Relaxed structures from a DFT study of Fe on Al's site at the Al core of the 90° Shockley partial in AlAs (F-43m)

They can include metastable forms and reference structures, such as a clean host or a free molecule. Learned potentials proposed many of the starting structures, and made any amorphous part.

The defect in the dipole's cell (Al287As288Fe, net moment 3 μB), relaxed in r2SCAN:
576
Lattice="19.6482 -19.728 0.0167 22.0094 19.728 -0.0284 0 0 16.0645" pbc="T T T"
Al 18.013 -12.732 0.008
As 10.991 -10.268 0.022
As 17.981 -10.269 0.007
Al 20.305 -9.45 0.005
As 20.34 -6.987 0.007
As 27.229 -7 0.004
Al 22.66 -6.162 0.004
Al 29.538 -6.215 0.025
Al 8.613 -6.131 0.015
As 36.281 -3.794 -0.007
As 8.527 -3.678 0.017
As 22.79 -3.697 0.001
As 29.604 -3.746 0.021
Al 3.83 -2.861 0.007
Al 18.199 -2.865 -0.002
As 3.501 -0.407 0.025
As 35.48 2.833 0.008
As 7.641 2.885 -0.002
As 21.187 2.875 -0.005
Al 23.517 3.713 -0.006
Al 16.68 3.761 0.005
As 30.653 6.116 0.039
As 16.755 6.204 0.013
As 23.633 6.172 0
Al 12.161 6.994 -0.011
Al 19.05 7.005 0.005
Al 25.962 6.988 0.006
Al 32.991 6.973 0.004
As 12.156 9.433 -0.004
As 19.07 9.458 0.009
As 25.999 9.452 0.001
Al 14.459 10.221 0.033
Al 21.369 10.286 -0.002
Al 28.327 10.277 0.011
As 21.329 12.747 -0.007
As 28.301 12.742 -0.005
Al 16.723 13.485 -0.001
Al 23.638 13.572 -0.012
As 23.524 16.033 -0.026
Al 18.889 16.831 -0.024
Al 7.977 0.42 0.061
Al 30.635 3.635 0.1
As 14.432 12.669 0.077
Al 31.921 -3.018 0.232
Al 13.955 0.627 0.261
As 32.478 -0.609 0.745
Al 11.649 0.615 1.402
As 34.782 -0.615 1.749
As 12.269 -3.589 1.87
As 28.845 -0.472 1.945
Al 24.36 0.429 1.935
As 10.969 2.946 1.935
As 16.988 -16.842 2.008
Al 19.304 -16.015 2.01
As 19.181 -13.557 2.012
As 26.066 -13.519 1.993
Al 14.483 -12.758 2.018
Al 21.495 -12.737 2.01
As 14.477 -10.276 2.011
As 21.455 -10.277 2.01
As 28.336 -10.265 2.004
Al 23.763 -9.453 2.009
Al 30.652 -9.519 2.015
Al 9.83 -9.401 2.034
Al 16.815 -9.444 2.015
As 30.643 -7.084 2.02
As 16.854 -6.973 2.018
As 23.789 -6.993 2.01
As 9.845 -6.911 2.021
Al 19.192 -6.157 2.014
Al 26.097 -6.184 2.008
Al 12.197 -6.067 1.956
As 5.037 -3.672 2.025
As 19.324 -3.693 2.017
As 26.193 -3.72 2.003
Al 35.152 -3.047 2.018
Al 21.664 -2.86 2.005
Al 28.499 -2.932 2.019
Al 14.704 -2.816 1.989
As 22.007 -0.408 1.983
Al 4.649 0.424 2.047
Al 17.539 0.409 2.033
Al 39.34 0.434 1.958
As 4.229 2.87 1.998
As 17.767 2.87 2.01
As 24.69 2.878 1.992
Al 34.203 3.588 2.02
Al 20.067 3.705 2.011
Al 27.057 3.682 2.003
Al 6.49 3.763 1.966
Al 13.235 3.798 1.978
As 34.153 6.083 2.002
As 13.298 6.236 2.012
As 20.179 6.165 2.012
As 27.14 6.151 2.009
Al 8.713 7.023 1.968
Al 15.604 6.991 2.02
Al 22.486 7 2.01
As 15.614 9.436 2.036
As 29.516 9.447 2.021
As 22.523 9.463 2.008
Al 17.91 10.255 2.018
Al 24.84 10.29 2.008
As 17.871 12.71 2.017
As 24.813 12.755 2
Al 20.161 13.551 2.002
Al 27.135 13.593 2.004
As 20.045 16.011 1.985
Al 22.334 16.853 1.979
As 22.015 19.31 1.962
Al 32.934 -6.306 2.126
Al 7.364 -2.792 2.052
As 15.268 -0.421 2.06
Al 29.486 6.962 2.05
As 7.015 -0.346 2.168
As 31.767 2.783 2.155
As 32.892 -3.868 2.269
Al 31.077 0.414 2.478
As 11.814 -0.395 3.691
Al 11.207 -2.763 3.93
As 38.131 -0.42 3.912
Al 27.693 0.417 3.901
Al 35.749 0.419 3.884
As 20.445 -16.852 4.021
Al 22.746 -16.023 4.024
As 15.684 -13.564 4.021
As 22.632 -13.567 4.022
Al 18.013 -12.738 4.02
Al 24.93 -12.74 4.017
As 10.994 -10.279 4.033
As 17.983 -10.275 4.02
As 24.885 -10.288 4.019
Al 20.306 -9.454 4.019
Al 27.186 -9.487 4.014
Al 13.32 -9.404 4.015
As 20.342 -6.992 4.019
As 27.183 -7.048 4.019
As 13.341 -6.917 3.996
Al 29.499 -6.337 4.027
Al 22.659 -6.164 4.017
Al 15.699 -6.123 4.028
Al 8.688 -6.009 4.03
As 29.49 -3.917 4.011
As 36.288 -3.77 4.048
As 15.804 -3.656 4.038
As 22.781 -3.702 4.013
As 8.719 -3.493 4.032
Al 3.796 -2.874 4.02
Al 18.184 -2.851 4.026
Al 25.099 -2.878 4.008
As 3.442 -0.423 4.005
As 25.388 -0.42 3.98
Al 1.127 0.423 3.992
Al 14.102 0.395 4.041
Al 20.913 0.422 4.03
As 28.21 2.84 4.034
As 14.328 2.867 3.969
As 21.208 2.876 4.015
As 35.46 2.861 4.007
As 7.564 3.021 3.996
Al 16.624 3.688 4.01
Al 23.535 3.711 4.006
Al 37.806 3.703 3.984
Al 9.865 3.795 3.955
As 16.723 6.148 4.024
As 9.857 6.24 3.967
As 23.649 6.176 4.013
Al 12.156 7.02 4.012
Al 19.025 6.973 4.019
Al 25.977 7.002 4.015
Al 32.993 6.96 4.018
As 19.055 9.431 4.021
As 12.15 9.458 4.021
As 26.024 9.474 4.012
Al 21.356 10.269 4.016
Al 28.355 10.32 4.02
As 21.317 12.73 4.009
As 28.364 12.806 4.006
Al 16.724 13.5 4.034
Al 23.623 13.558 4.004
As 23.5 16.016 3.991
Al 18.886 16.853 3.984
As 18.575 -0.409 4.082
As 30.648 6.109 4.082
Al 14.465 10.21 4.05
As 14.45 12.647 4.093
Al 8.043 0.62 4.245
Al 30.621 3.628 4.151
Al 31.701 -3.043 4.271
As 31.185 -0.623 4.805
Al 10.362 0.612 5.349
As 28.871 -0.618 5.781
As 34.812 -0.479 5.924
Al 39.31 0.423 5.936
As 10.981 2.939 5.936
As 16.965 -16.851 6.025
Al 19.288 -16.024 6.031
As 19.171 -13.564 6.033
As 26.065 -13.524 6.039
Al 14.519 -12.721 6.031
Al 21.486 -12.745 6.033
As 14.495 -10.252 6.021
As 21.446 -10.285 6.032
As 28.337 -10.268 6.021
Al 23.754 -9.462 6.028
Al 30.647 -9.499 6.046
Al 9.831 -9.406 6.04
Al 16.829 -9.437 6.028
As 16.868 -6.974 6.026
As 23.774 -7.006 6.029
As 9.844 -6.915 6.034
Al 19.203 -6.158 6.028
Al 26.082 -6.213 6.03
Al 12.192 -6.066 6.022
As 26.154 -3.76 6.026
As 5.011 -3.703 6.019
As 19.334 -3.698 6.028
As 12.253 -3.58 6.023
Al 28.463 -3.039 6.008
Al 21.672 -2.865 6.026
Al 35.128 -2.944 6.038
Al 7.325 -2.811 6.019
As 22.018 -0.415 6.041
Al 4.478 0.412 6.049
Al 24.34 0.44 6.012
As 4.219 2.874 6.021
As 17.745 2.866 6.024
As 24.673 2.888 6.024
Al 13.267 3.729 5.982
Al 20.058 3.694 6.019
Al 27.027 3.705 6.021
Al 6.49 3.756 6.027
As 13.291 6.182 6.004
As 20.172 6.157 6.025
As 27.131 6.168 6.03
As 34.201 6.161 6.024
Al 8.715 7.015 5.982
Al 15.593 6.972 6.033
Al 22.483 6.989 6.02
As 22.519 9.452 6.022
As 29.511 9.461 6.035
Al 17.908 10.238 6.03
Al 24.836 10.276 6.019
As 17.878 12.69 6.029
As 24.802 12.738 6.011
Al 20.16 13.553 6.015
Al 27.122 13.569 6.007
As 20.041 16.017 5.996
Al 22.331 16.857 5.996
As 22.014 19.317 5.973
As 30.641 -7.06 6.055
Al 32.943 -6.298 6.112
Al 14.664 -2.796 6.064
As 6.747 -0.413 6.075
Al 17.377 0.419 6.078
Al 34.28 3.698 6.05
Al 29.474 6.984 6.065
As 15.61 9.421 6.055
As 32.91 -3.856 6.198
As 14.999 -0.351 6.185
As 31.946 2.836 6.174
Al 32.597 0.456 6.487
As 10.2 -0.426 7.614
Al 10.841 -2.793 7.931
Al 27.935 0.421 7.918
Al 35.967 0.399 7.887
Al 9.884 3.781 7.941
As 20.446 -16.854 8.042
Al 22.749 -16.026 8.047
As 15.684 -13.557 8.043
As 22.641 -13.564 8.042
Al 18.013 -12.732 8.043
Al 24.934 -12.713 8.042
As 17.98 -10.269 8.041
As 24.902 -10.26 8.039
Al 27.211 -9.459 8.033
Al 13.326 -9.425 8.034
Al 20.304 -9.449 8.04
As 13.365 -6.952 8.013
As 20.34 -6.986 8.041
As 27.229 -7.002 8.039
Al 22.66 -6.161 8.039
Al 8.613 -6.134 8.044
Al 15.715 -6.143 8.037
As 36.28 -3.795 8.026
As 8.522 -3.679 8.037
As 15.84 -3.684 8.04
As 22.789 -3.696 8.037
Al 3.819 -2.865 8.036
Al 18.2 -2.867 8.041
Al 25.111 -2.864 8.028
As 25.551 -0.416 7.958
As 38.271 -0.433 7.975
Al 1.118 0.418 8.045
Al 7.931 0.394 8.036
Al 20.868 0.423 8.032
As 35.479 2.833 8.042
As 7.638 2.87 7.997
As 21.184 2.874 8.036
As 28.241 2.861 8.007
As 14.406 3.017 8.015
Al 23.515 3.712 8.031
Al 37.806 3.71 8.018
Al 16.687 3.759 8.034
As 9.854 6.222 7.981
As 16.754 6.201 8.042
As 23.631 6.171 8.035
Al 12.161 6.988 8.01
Al 19.049 7.003 8.036
Al 25.961 6.987 8.039
Al 32.992 6.971 8.035
As 12.155 9.428 8.023
As 19.068 9.455 8.041
As 25.999 9.45 8.033
Al 21.367 10.283 8.03
Al 28.327 10.276 8.043
As 21.325 12.744 8.025
As 28.3 12.74 8.023
Al 16.722 13.483 8.031
Al 23.633 13.568 8.019
As 23.516 16.028 8.005
Al 18.888 16.83 8.01
As 10.992 -10.27 8.052
Al 29.538 -6.216 8.058
As 29.604 -3.747 8.052
As 3.459 -0.415 8.103
As 18.538 -0.421 8.059
Al 30.635 3.634 8.132
As 30.653 6.116 8.071
Al 14.458 10.219 8.063
As 14.431 12.667 8.109
Al 31.921 -3.019 8.264
Al 13.965 0.619 8.26
As 32.479 -0.61 8.776
Al 11.611 0.638 9.28
As 34.781 -0.616 9.782
As 12.239 -3.569 9.908
As 10.978 2.955 9.933
As 16.987 -16.842 10.045
Al 19.303 -16.014 10.049
As 19.18 -13.557 10.048
As 26.082 -13.549 10.033
Al 21.493 -12.737 10.047
As 14.477 -10.277 10.047
As 21.455 -10.278 10.045
As 28.34 -10.282 10.035
Al 23.763 -9.453 10.047
Al 30.653 -9.524 10.045
As 23.79 -6.994 10.044
As 9.842 -6.918 10.049
Al 26.098 -6.186 10.043
Al 12.188 -6.056 9.99
As 26.195 -3.722 10.036
Al 21.664 -2.862 10.041
Al 14.678 -2.814 10.028
As 28.848 -0.473 9.976
As 22.008 -0.41 10.027
Al 24.36 0.428 9.972
Al 39.333 0.434 10.001
As 4.256 2.867 10.032
As 24.689 2.877 10.028
Al 6.533 3.725 10.001
Al 20.051 3.7 10.048
Al 27.056 3.681 10.037
Al 13.238 3.813 9.995
As 27.139 6.149 10.043
As 34.152 6.083 10.035
As 13.297 6.246 10.037
As 20.171 6.16 10.046
Al 8.726 7.003 10.001
Al 15.605 6.993 10.049
Al 22.48 6.997 10.043
As 22.519 9.46 10.041
Al 17.909 10.255 10.05
Al 24.837 10.287 10.04
As 24.81 12.752 10.031
Al 20.161 13.549 10.035
Al 27.132 13.588 10.032
As 20.044 16.009 10.019
Al 22.333 16.851 10.014
As 22.005 19.306 10.017
Al 14.482 -12.759 10.052
Al 9.83 -9.407 10.063
Al 16.814 -9.446 10.05
As 30.643 -7.089 10.05
As 16.855 -6.976 10.056
Al 19.193 -6.159 10.05
As 5.032 -3.675 10.05
As 19.325 -3.696 10.057
Al 35.151 -3.048 10.051
Al 28.501 -2.933 10.051
Al 7.361 -2.814 10.075
As 15.157 -0.403 10.15
Al 4.677 0.422 10.087
Al 17.463 0.409 10.095
As 17.744 2.867 10.052
Al 34.201 3.587 10.053
Al 29.485 6.96 10.082
As 15.614 9.437 10.067
As 29.515 9.444 10.053
As 17.871 12.71 10.05
Al 32.934 -6.308 10.158
As 7.074 -0.358 10.196
As 31.767 2.783 10.188
As 32.891 -3.87 10.301
Al 31.079 0.413 10.51
As 11.481 -0.333 11.596
As 38.123 -0.422 11.949
Al 27.698 0.417 11.932
Al 35.744 0.419 11.919
Al 24.942 -12.752 12.049
Al 27.192 -9.497 12.044
Al 13.316 -9.399 12.047
As 13.335 -6.909 12.027
Al 22.659 -6.164 12.05
As 29.491 -3.919 12.043
As 22.785 -3.704 12.046
Al 25.101 -2.879 12.04
Al 11.121 -2.751 11.956
As 3.478 -0.421 12.047
As 25.395 -0.422 12.011
Al 1.15 0.424 12.028
As 14.28 2.889 12.012
As 21.198 2.873 12.048
As 35.458 2.861 12.04
As 7.645 2.958 12.026
Al 16.593 3.685 12.048
Al 23.528 3.708 12.039
Al 37.803 3.702 12.018
Al 9.93 3.767 12.01
As 9.873 6.218 12.001
As 23.644 6.172 12.045
Al 12.162 7.021 12.048
Al 25.973 6.998 12.047
As 26.018 9.469 12.045
Al 21.354 10.269 12.049
As 21.319 12.73 12.042
As 28.351 12.794 12.037
Al 23.626 13.56 12.037
As 23.509 16.019 12.023
Al 18.886 16.852 12.017
As 20.462 -16.851 12.053
Al 22.766 -16.025 12.055
As 15.682 -13.565 12.054
As 22.64 -13.569 12.053
Al 18.011 -12.738 12.054
As 10.992 -10.278 12.066
As 17.982 -10.276 12.053
As 24.891 -10.298 12.05
Al 20.305 -9.456 12.052
As 27.186 -7.055 12.05
As 20.344 -6.995 12.052
Al 29.5 -6.34 12.058
Al 15.694 -6.119 12.061
Al 8.676 -6.042 12.061
As 36.287 -3.771 12.081
As 15.79 -3.653 12.073
As 8.687 -3.541 12.057
Al 3.808 -2.875 12.054
Al 18.172 -2.853 12.06
As 18.543 -0.409 12.117
Al 13.876 0.442 12.084
Al 20.892 0.421 12.062
As 28.211 2.84 12.066
As 16.712 6.146 12.058
As 30.648 6.109 12.114
Al 19.016 6.97 12.052
Al 32.992 6.96 12.05
As 19.053 9.429 12.053
As 12.152 9.458 12.053
Al 14.466 10.209 12.083
Al 28.349 10.31 12.053
As 14.45 12.646 12.126
Al 16.724 13.499 12.066
Al 8.238 0.573 12.23
Al 30.621 3.628 12.183
Al 31.701 -3.044 12.303
As 31.186 -0.624 12.837
Fe 10.499 0.537 13.548
As 28.873 -0.619 13.813
Al 12.181 -6.046 14.047
As 12.218 -3.553 14.042
Al 28.464 -3.04 14.04
As 34.808 -0.48 13.958
Al 24.343 0.44 14.037
Al 39.314 0.423 13.965
As 4.253 2.877 14.045
As 10.963 2.895 14.017
Al 13.222 3.741 14.039
Al 20.044 3.692 14.05
As 13.289 6.193 14.047
Al 8.731 7.004 14.016
As 24.807 12.744 14.044
Al 20.163 13.555 14.048
Al 27.129 13.576 14.043
As 20.046 16.019 14.028
Al 22.337 16.858 14.028
As 22.02 19.317 13.998
As 16.969 -16.85 14.054
Al 19.293 -16.025 14.058
As 19.172 -13.565 14.063
As 26.085 -13.547 14.061
Al 14.517 -12.72 14.062
Al 21.488 -12.746 14.061
As 14.493 -10.25 14.05
As 21.447 -10.286 14.062
As 28.342 -10.277 14.052
Al 23.755 -9.463 14.054
Al 30.65 -9.502 14.08
Al 9.831 -9.408 14.074
Al 16.828 -9.437 14.059
As 30.642 -7.062 14.088
As 16.867 -6.975 14.054
As 23.775 -7.007 14.059
As 9.84 -6.919 14.069
Al 32.943 -6.299 14.145
Al 19.202 -6.16 14.058
Al 26.084 -6.215 14.059
As 26.156 -3.762 14.057
As 5.027 -3.691 14.056
As 19.334 -3.702 14.054
Al 21.672 -2.867 14.055
Al 35.127 -2.945 14.07
Al 7.352 -2.819 14.057
Al 14.632 -2.784 14.09
As 6.906 -0.387 14.084
As 22.023 -0.418 14.058
Al 4.581 0.424 14.053
Al 17.313 0.422 14.093
As 17.726 2.865 14.054
As 24.674 2.887 14.053
Al 6.538 3.726 14.057
Al 27.027 3.704 14.052
Al 34.279 3.698 14.083
As 20.167 6.156 14.057
As 27.13 6.167 14.061
As 34.2 6.162 14.057
Al 15.591 6.975 14.07
Al 22.479 6.989 14.052
Al 29.474 6.983 14.098
As 15.611 9.423 14.089
As 22.519 9.453 14.054
As 29.51 9.46 14.068
Al 17.909 10.24 14.063
Al 24.837 10.28 14.052
As 17.88 12.692 14.062
As 32.91 -3.857 14.231
As 14.9 -0.329 14.19
As 31.946 2.835 14.206
Al 32.595 0.456 14.521
As 10.235 -0.422 15.795
Al 27.935 0.421 15.949
Al 35.967 0.4 15.917
As 13.362 -6.947 16.033
Al 10.844 -2.785 15.997
As 18.548 -0.42 16.043
As 25.551 -0.417 15.986
As 38.272 -0.432 16.002
Al 20.874 0.424 16.041
As 28.242 2.861 16.038
Al 37.808 3.71 16.047
Al 9.893 3.791 15.994
As 9.854 6.232 16.032
As 20.452 -16.854 16.064
Al 22.755 -16.026 16.067
As 15.685 -13.556 16.073
As 22.644 -13.564 16.066
Al 24.936 -12.712 16.054
As 24.903 -10.259 16.062
Al 27.211 -9.457 16.059
Al 13.325 -9.421 16.061
Al 15.713 -6.14 16.061
As 15.838 -3.681 16.051
Al 25.111 -2.864 16.058
Al 1.145 0.419 16.053
As 14.4 3.024 16.053
